the reaction SiH3Cl* → SiH2Cl* + H* on Si-terminated MnP-type RhSi(011) (axes b < a < c) precovered with 4.4 PF3 per nm², 1.58 nm² cell
functional: harmonic transition-state theory on RPBE//rev-vdW-DF2
remark: any barrier to entering the layer is left out
log10 of the reaction probability per collision from the gas (300 °C, if the layer doesn't block it): -13.5